First-principles data

Compound, Space group, System, experiment, Functional, Remark, Result
ScTi2Ru3, Cmmm, (131) surface, -, DFT (r2SCAN), -, surface energy 2.57 J/m²
LiSr6Y2O9, P-31m, (10-11) surface, -, DFT (r2SCAN), -, work function 2.71 eV
Ca1 Li1 N1, "Pnma, no. 62", -, -, hybrid DFT (HSE06), -, calculated band gap 2.42 eV
zincblende BP, "F4̄3m, no. 216", (100)-oriented surface, -, DFT (r2SCAN), may be polar, surface energy 2.43 J/m²
O2 Ti1, "P3̄m1, no. 164", -, O2 Ti1 (phase not stated): formation enthalpy = -944.7 kJ/mol (298 K), B3LYP, -, formation energy -3.20 eV per atom
Ca3 Ga4 O9, "Cmm2, no. 35", -, -, Boltzmann equation in r2SCAN, -, "share of the lattice thermal conductivity that is tunnelling between modes at 300 K by the Boltzmann equation in r2SCAN 36.00 %; mean width of the phonons, as a share of their frequency, at 300 K by the Boltzmann equation in r2SCAN 3.10 %"
Bi1 Li1 S2, "R3̄m, no. 166", -, -, DFT (r2SCAN), -, calculated band gap 1.76 eV
Sb3AsSe5S, P3m1, (11-20) surface, -, r2SCAN+rVV10, -, surface energy 0.41 J/m²
Hf2 Pt3 S12 Sn1, "C2/m, no. 12", -, -, r2SCAN+rVV10, -, net magnetic moment 0.00 μB per atom
ScS, P63/mmc, -, -, anisotropic Eliashberg theory in r2SCAN, -, "superconducting temperature by anisotropic Eliashberg theory in r2SCAN, with any correction for spin-orbit coupling 0.0 K"
Sn5PoTe4, I4/m, -, -, r2SCAN+rVV10, -, formation energy -0.25 eV per atom
NiAs-type MgSe, -, -, -, DFT (r2SCAN), -, shear modulus 37 GPa; Young's modulus 94 GPa
NaTa2CN2, P-3m1, -, -, DFT (r2SCAN), -, ratio of the second-greatest to the greatest of the three principal plasma energies 1; share of sunlight that a flat surface absorbs 57 %; transmittance of daylight through a film 10 nm thick 36 %; plasmonic quality −ε1/ε2 at 633 nm 0.00; reflectance at 633 nm 49 %; contrast of the reflectance between polarisations at 633 nm 7 points
Al2 Be1 N4 Si1, "I4̄, no. 82", -, -, DFT (r2SCAN), -, density 3.26 g/cm³; energy above competing phases 39 meV/atom; cohesive energy 5.83 eV/atom
Fe2 H12 Li2 Lu1 Y1, "I4̄2d, no. 122", -, -, DFT (r2SCAN), -, formation energy -0.54 eV per atom
Ag3 F7 Ge1, "Cm, no. 8", -, -, "a model fitted to full electron-phonon transport (PBEsol, on bands fitted to HSE06's, with spin-orbit coupling)", -, "best power factor with holes, as a mean over directions, by a model fitted to full matrix elements 1.0 μW/(cm K²)"
N3 Nd1 W1, "Pna2₁, no. 33", -, -, r2SCANh, -, static dielectric constant 56.6
As2Te2Se, R-3m, -, -, r2SCAN+D4, -, bulk modulus 33 GPa
As1 Be1 Sb1, "P4₁2₁2, no. 92", -, -, DFT (r2SCAN), -, shear modulus 41 GPa; Young's modulus 100 GPa
Ge2 O6 V1, "P4₂/mnm, no. 136", temperature: 300, -, Boltzmann equation in r2SCAN+U, without scattering by spins, mean lattice thermal conductivity in r2SCAN+U at 300 K 27.0 W/(m K); lattice thermal conductivity in its worst direction at 300 K by the Boltzmann equation in r2SCAN+U 23.91 W/(m K); ratio of the best direction's lattice thermal conductivity to the worst's at 300 K by the Boltzmann equation in r2SCAN+U 1.38
N4 O2 Ti9, "P3̄c1, no. 165", -, -, DFT (r2SCAN), -, density 5.17 g/cm³; energy above competing phases 42 meV/atom; cohesive energy 6.31 eV/atom; states at Fermi level 0.42 per eV per atom
O1 S3 Si2, "C2, no. 5", window: 120 400, -, r2SCAN+D4, -, "scattering efficiency of the strongest Raman line between 120 and 400 cm⁻¹ 296.3 10⁻⁹ per cm and steradian; scattering efficiency of all the Raman lines between 120 and 400 cm⁻¹, longitudinal ones aside 812.3 10⁻⁹ per cm and steradian; share of the strongest Raman line between 120 and 400 cm⁻¹ in the spectrum's area 23 %; highest vibration at Γ, without the longitudinal shift 963 cm⁻¹"
La1 P12 Ru4, "Im3̄, no. 204", -, -, DFT (r2SCAN), -, "spin polarisation of the current, negative for the minority spin 0.00 %; lowest plasma frequency of any direction 1.55 eV; highest plasma frequency of any direction 1.55 eV; resistivity times mean free path 50.9 10⁻¹⁶ Ω m²; resistivity times mean free path, along the best axis 50.9 10⁻¹⁶ Ω m²; resistivity times mean free path, along the worst axis 50.9 10⁻¹⁶ Ω m²"
(NO)2(B2F7)(BF4), C2, -, -, hybrid DFT (HSE06), -, calculated least direct gap 5.09 eV
CdZnGeSiAs4, I-4, "wavelength: 630, thickness: 500, diameter: 5, bias: 0, gap: HSE06, bands: semilocal", -, "a photodiode's simulation (drift-diffusion, with HSE06's gap and AMSET on r2SCAN's bands)", -, photodiode bandwidth 135.26 GHz; quantum efficiency at 630 nm 99 %; bandwidth-efficiency product 133.41 GHz; saturation current density 20460.7 A/cm²
zinc-blende ZnS, F-43m, -, -, r2SCAN+rVV10, -, net magnetic moment 0.00 μB per atom
Ge1 Sb4 Se4, "P3̄m1, no. 164", -, -, rev-vdW-DF2, -, net magnetic moment 0.00 μB per atom
Al1 B4 Dy1, "P6/mmm, no. 191", (112̄4)-oriented surface, -, DFT (r2SCAN), -, work function 3.51 eV
As2 I12 Mg3, "P622, no. 177", -, -, "r2SCAN with independent particles and HSE06's gap, at 589 nm", -, "birefringence at 589 nm, if that lies below the direct gap 0.032; refractive index at 589 nm, if that lies below the direct gap 1.93"
Ir2 Rh1 Sn3, "Pmc2₁, no. 26", -, -, DFT (r2SCAN), -, bulk modulus 164 GPa
O11 Ta2 W2, "C2, no. 5", -, -, r2SCAN+U, -, volume 13.9 Å³ per atom
Cs1 Te2 Y1, "R3̄m, no. 166", -, -, hybrid DFT (HSE06), -, calculated least direct gap 2.82 eV; density 4.99 g/cm³; energy above competing phases -66 meV/atom